W2Ru2CuNi3 [Fmmm, No. 69]
functional: DFT (PBEsol)
D(E) averaged from about 0.4 eV below to about 0.4 eV above E_F: 0.750 states/eV per atom
shear modulus (VRH average): 117.5 GPa
Young's modulus (Voigt–Reuss–Hill average): 309.3 GPa
max. Γ phonon freq. (computed cell): 259.0 cm⁻¹
E_mix (ref. WRuNi2 and WRuCu2, both P4/mmm): 10.33 meV per atom
Poisson's ratio ν_H in the Hill approximation: 0.317

Ga3AlN3As [Cm, No. 8], neutral F at an interstitial site (F_i), 32-atom supercell
functional: WC
D(E) averaged from about 0.4 eV below to about 0.4 eV above E_F: 0.055 states/eV per atom

RuCuZn2 [P4/mmm, No. 123], neutral Zn monovacancy (V_Zn), 32-atom supercell
functional: DFT (PBEsol)
D(E) averaged from about 0.4 eV below to about 0.4 eV above E_F: 0.470 states/eV per atom

CaRhN [P4_2/mmc, No. 131], Ga atom occupying a Rh lattice site (Ga_Rh), substitution level 1/8
functional: r2SCAN meta-GGA
D(E) averaged from about 0.4 eV below to about 0.4 eV above E_F: 0.413 states/eV per atom

ThSi2-type YSi2 [I41/amd]
functional: HSE06 hybrid DFT
D(E) averaged from about 0.4 eV below to about 0.4 eV above E_F: 0.345 states/eV per atom

BaHfP2 [R-3m, No. 166], neutral P monovacancy (V_P), 28-atom supercell
functional: r2SCAN-L
D(E) averaged from about 0.4 eV below to about 0.4 eV above E_F: 0.327 states/eV per atom

YAg9Bi2 [C2/m], neutral Y-on-Ag antisite (site 1 of 3), 36-atom cell
functional: HSE06 hybrid DFT
D(E) averaged from about 0.4 eV below to about 0.4 eV above E_F: 0.383 states/eV per atom

W5GeSi9 [I4mm], Ti substituting for W (site 3 of 5), 10% Ti
functional: r2SCAN meta-GGA
D(E) averaged from about 0.4 eV below to about 0.4 eV above E_F: 0.186 states/eV per atom

D022 TaPd3 [I4/mmm], Ir substituting for Ta, 1 in 9
functional: DFT-LDA
D(E) averaged from about 0.4 eV below to about 0.4 eV above E_F: 0.477 states/eV per atom

1T-silicon ditelluride, Bi atom occupying a Te lattice site (Bi_Te), substitution level 1/36
functional: r2SCAN+rVV10
remark: doubtful
D(E) averaged from about 0.4 eV below to about 0.4 eV above E_F: 0.367 states/eV per atom

Ru4IrNiAl6 [P4mm, No. 99], neutral Ru monovacancy (V_Ru) (site 3 of 4), 48-atom supercell
functional: DFT (PBEsol)
D(E) averaged from about 0.4 eV below to about 0.4 eV above E_F: 0.518 states/eV per atom

LaCu4Al8 [C2/m], Zn substituting for Al (14-fold site), 1 in 16
functional: r2SCAN meta-GGA
D(E) averaged from about 0.4 eV below to about 0.4 eV above E_F: 0.246 states/eV per atom

CaMgAl4 [F-43m, No. 216], Cd atom occupying an Al lattice site (Cd_Al), 6.25% Cd-doped
functional: HISS+SOC
D(E) averaged from about 0.4 eV below to about 0.4 eV above E_F: 0.432 states/eV per atom

SrCo2GeP [I4mm, No. 107], neutral P antisite on the Co site (P_Co), 25-atom supercell
functional: HSE06 hybrid DFT
D(E) averaged from about 0.4 eV below to about 0.4 eV above E_F: 0.303 states/eV per atom

PtNi3Ge2Si2 [P4mm, No. 99]
functional: r2SCAN meta-GGA
D(E) averaged from about 0.4 eV below to about 0.4 eV above E_F: 0.293 states/eV per atom

SrAg2Si2 [Fmmm, No. 69]
functional: TASK
D(E) averaged from about 0.4 eV below to about 0.4 eV above E_F: 0.266 states/eV per atom

tetramanganese nitride (Mn4N) [Pm-3m, No. 221], Bi atom occupying a Mn lattice site (Bi_Mn) (12-fold site), 6.25% Bi-doped
functional: vdW-DF-cx
remark: doubtful
D(E) averaged from about 0.4 eV below to about 0.4 eV above E_F: 0.978 states/eV per atom
spin polarisation of the electronic states near the Fermi level: 15.44 %
total spin magnetic moment of the cell: 0.890 μB
largest single-site spin moment (m_max): 2.653 μB

Al3Pt2 [P-3m1, No. 164]
functional: HSE06 hybrid DFT
D(E) averaged from about 0.4 eV below to about 0.4 eV above E_F: 0.162 states/eV per atom

6H-barium ruthenate, Sb atom occupying a Ru lattice site (Sb_Ru) (site 2 of 2), substitution level 1/6
functional: HSE06 hybrid DFT
D(E) averaged from about 0.4 eV below to about 0.4 eV above E_F: 0.364 states/eV per atom

Ag2V3S6Te [P-62m, No. 189], Zn atom occupying an Ag lattice site (Zn_Ag), substitution level 1/6
functional: OFR2
D(E) averaged from about 0.4 eV below to about 0.4 eV above E_F: 0.374 states/eV per atom

Ta7WC4 [Pm, No. 6], neutral Ta monovacancy (V_Ta) (site 3 of 7), 24-atom supercell
functional: rMS-RPBEl
D(E) averaged from about 0.4 eV below to about 0.4 eV above E_F: 0.396 states/eV per atom

L12 trinickel silicide, Nb atom occupying a Si lattice site (Nb_Si), substitution level 1/8
functional: HSE06 hybrid DFT
D(E) averaged from about 0.4 eV below to about 0.4 eV above E_F: 0.250 states/eV per atom

TaW3S5Te3 [Pm, No. 6]
functional: rVV10
D(E) averaged from about 0.4 eV below to about 0.4 eV above E_F: 0.405 states/eV per atom

Mg4Co3IrSn4 [I-42m, No. 121]
functional: DFT (PBEsol)
D(E) averaged from about 0.4 eV below to about 0.4 eV above E_F: 0.598 states/eV per atom
spin polarisation of the electronic states near the Fermi level: 4.08 %
shear modulus (VRH average): 25.66 GPa
Young's modulus (Voigt–Reuss–Hill average): 69.60 GPa
max. Γ phonon freq. (computed cell): 282.2 cm⁻¹
largest single-site spin moment (m_max): 0.338 μB